Computed values

compound	symmetry	method	ΔEf [eV/atom]
TiNbCN	R-3m	r²SCAN+SOC	-1.24